First-principles data

Crystal; Space group; Method; Remark; Energy of formation [eV per atom]
Mo2TaNbC4; Pmm2; vdW-DF3-opt1; -; -0.31
tetragonal Hf3Cu; No. 123; r²SCAN; -; -0.07
cubic KNa2As; No. 225; PET-OMat-S (machine-learned potential); -; -0.36
trigonal YTlSnI6; No. 149; MS-PBEl; -; -1.01
orthorhombic Ti3Ir2CuGa2Al; No. 38; optB88-vdW; -; -0.68
IrPt; P4/mmm; HSE; doubtful: it includes the strain energy of another functional's geometry; 0.14
tetragonal Fe3SnAl2; No. 123; LDA; -; -0.24
cubic Sn3Pb5; No. 215; r²SCAN; -; 0.13